Simulation summary

Bi3ScSb2Te9 in P3m1, no. 156
functional: r2SCAN+D3(BJ)
electron band mass: 0.27 m0

SnZrCa2O6 in Pmm2, no. 25, lattice fixed to that of Pb2ZrSnO6
functional: DFT-HSE06
electron band mass: 0.41 m0

C4H6N2Se2Ge in Pmmn, no. 59
functional: rVV10
remark: doubtful: it relaxed to a cell whose proportions differ from the given one's by over 8%
electron band mass: 0.91 m0

C7H5ClO2 in P2_1, no. 4
functional: DFT (LDA)
electron band mass: 3.99 m0

NbY3O7 in Cmcm, no. 63, +2.4% (001) biaxial strain
functional: DFT-HSE06
remark: doubtful
electron band mass: 1.27 m0

ScIn3O6 in R-3, no. 148, applied [11-20]–[0001] shear of +5.4%
functional: DFT-r2SCAN
electron band mass: 0.27 m0

Cu3KRb2P2 in R-3m, no. 166
functional: r2SCAN+D3(BJ)
electron band mass: 0.49 m0

C4H6I2N2Zn in Cmcm
functional: MS1
electron band mass: 1.25 m0